Calculated properties

CuNiInF<sub>6</sub> (P-31c, #163) | r2SCAN+U | product of resistivity and electron mean free path along the least favourable axis 266 ×10⁻¹⁶ Ω m²